Calculated properties

gas-phase ion-pair dissociation e⁻ + CF₂BrCF₂Br → CF₂BrCF₂⁺ + Br⁻ + e⁻, parent molecule: 1,2-dibromotetrafluoroethane; r2SCAN-D4//ωB97X-D3(BJ) (remark: not checked against measurements); thermodynamic threshold (T = 0 K): 8.17 eV
diplatinum silicide (Pt₂Si) (I4/mmm), nitrogen displaced off-center from the silicon lattice site; LAK + defect scattering theory (remark: not checked against measurements; spin-orbit coupling would change it); Δρ_0,avg/c in the dilute limit: 12.0 μΩ cm per at.%
P at the Σ11 (332)[1-10] symmetric tilt grain boundary in bcc Mo, interstitial, 4.3 solute atoms per nm²; r2SCAN (remark: the solute changed the boundary's structure); d_min(P-Mo): 2.28 Å; Bader charge of the P solute: -1.11 e; expansion normal to the boundary relative to the clean boundary: 0.51 Å
gaseous IrO(C2H4)Cp; PW6B95-D3(BJ)//ωB97X-D3(BJ); E_T − E_S: 7.7 kJ/mol
reaction [Bi(H₂O₂)(OH)(H₂O)₄]²⁺ ⇌ [Bi(HO₂)(OH)(H₂O)₃]⁺ + H₂O + H⁺ in aqueous solution, ligand, in any protonation state: peroxide; LC-ωPBE-D3(BJ)/SMD//B3LYP-D4 with no outer waters and a literature proton hydration energy (remark: the same calculation in ωB97M-V/SMD missed its lab check; the method's mean absolute error on like measurements is 4.1 log units); negative base-10 logarithm of the acid dissociation constant at 25 °C: -1.2
gaseous ZrCl3⁻, singlet, anion of: zirconium trichloride; ωB97M-V//ωB97X-D3(BJ) (remark: a ground state's spin is unsure); triplet energy relative to the singlet (without ZPE): 0.11 eV
fluorite NiSi₂(111) slab with 8.0 O atoms per nm² placed at random on its Si-terminated surface and then annealed, configurational average over 2 samples, terminating layer 0.78 Å above the subsurface (Ni) layer as cut, surface cell of 151 Å²; r2SCAN + Boltzmann transport (remark: this method missed its lab check on pure metals); non-specularity 1 − p of electron scattering (0 if specular): 0.747; thickness-normalized surface resistivity contribution, Δρ·t per surface, thick film: 22.65 μΩ cm nm
amorphous InZnO_x (In/Zn = 1/1), In atom (neighbours O at 2.15, 2.15, 2.20, 2.21, 2.28 and 2.32 Å; nearest metal Zn at 3.11 Å; 3.64 Å from the defect) at interstitial H (charge 0; as H on metal; nearest metals Zn at 1.7 Å, In at 2.1 Å, Zn at 2.4 Å, Zn at 2.9 Å and In at 3.0 Å); LAK on r2SCAN geometries (remark: a learned potential made the glass; the structure isn't a minimum in HSE06; the isotropic part lacks core polarization; this form is never the stable one in HSE06); isotropic hyperfine interaction with the indium-115 nucleus: -36.5 MHz; ¹¹⁵In hyperfine interaction along the principal axis of weakest coupling: -35.8 MHz; A_mid(¹¹⁵In) (hyperfine principal value of intermediate magnitude): -36.3 MHz; principal hyperfine parameter A_ii of ¹¹⁵In (largest in magnitude): -37.3 MHz
the intermediate in the aqueous oxidation of the Ge-Ge bond of Ge(GeH3)2F-GeH3 (a cluster model of germanium) by H2O2, 3 further explicit waters, etchant at 1 mol/L, multistep oxidation; at this point: adduct; ωB97M-V/SMD//B3LYP-D4; Wiberg bond order between the central Ge and the leaving Ge: 0.95; central Ge atomic charge (IAO): 0.50 e; IAO charge on the leaving Ge: 0.27 e; Wiberg bond order (WBO) of the new germanium–oxygen bond: 0.33
amorphous Zr2Al2O7, reaction Al-O + NH3 → Al-NH2 + H-O of one molecule with one Al-O bond, at one 1.96 Å bond picked as typical, with the attacked Al bonded to 5 O, and the leaving O to 1 Al and 2 Zr at angles of 102° and 139° to the bond, with the molecule beside it, before it reacts; r2SCAN+rVV10 (remark: a learned potential made the glass; other bonds change too); d(Al–O) between the attacked and leaving atoms: 2.11 Å; internuclear distance r between the attacked aluminum and the nitrogen of the attacking molecule: 2.21 Å; distance of the transferred hydrogen atom from the molecule's nitrogen atom: 1.02 Å; distance between the leaving O and the transferred H: 1.89 Å
amorphous InGaZnO4 with 6.9 OH per nm², surface O atom (bonded to H, and to C of the adsorbate; 1.3 Å above the adsorbate-free surface's top heavy atom) beside reacted CO (turned into CHO2 (with OH from the slab, on In and Zn)), coverage 0.86 per nm²; HSE06 ΔSCF on r2SCAN+rVV10 geometries (remark: its lab check passed, but had no case like this; one small patch, and a learned potential made the glass; the surface is metastable, as it has a lower form; other products may be lower); O 1s binding energy (referenced to the vacuum level of the adsorbate-free surface, calibrated to one measured line): 539.10 eV; O 1s CLS relative to the substrate component: 4.57 eV
Ni₂Al₃ (P3̄m1), Al randomly substituted for Ni, defect-to-lattice-site ratio 6.0:100, corresponding to 15% of the nickel positions; PBEsol; calculated density: 4.47 g cm⁻³; (V − V_perfect)/V_perfect at equal number of lattice sites (uncertainty ≥ 0.5 pp): 4.3 %